DFT results

Within LAK on r²SCAN geometries, a Ga atom (bonded to 4 O; 3.47 Å from the defect) at an O vacancy (charge 0; the missing O was bonded to 2 In and 1 Ga; nearest metals In at 1.3 Å, In at 1.8 Å, Ga at 2.9 Å, Zn at 3.3 Å and Zn at 3.5 Å) in amorphous In-Ga-Zn oxide (In:Ga:Zn = 1:3:2) (remark: such values missed their lab check; a learned potential made the glass) is found to have a quadrupole coupling C_Q of ⁷¹Ga of 9.6 MHz.